DFT results

1. (11-20) rhombohedral AlGa<sub>4</sub>PSb<sub>4</sub> surface (#160), t<sub>film</sub> = 8.5 Å: r²SCAN surface energy 0.53 J/m²
2. orthorhombic MnTeMoO<sub>6</sub> (#18): r2SCAN+rVV10 (remark: not the ground state) volume 13.2 Å³ per atom
3. GeSi7 (Pmm2), As substituting for Si (site 2 of 5), 1 in 28: HSE theoretical widest gap near the Fermi level 0.683 eV, theoretical gap between filled and empty levels 0.000 eV
4. La3RhPt2Sn3 (P-62m), (10-10) surface, 13.1 Å film: r2SCAN+SOC density of states within about 0.2 eV of the Fermi level 0.436 states/eV per atom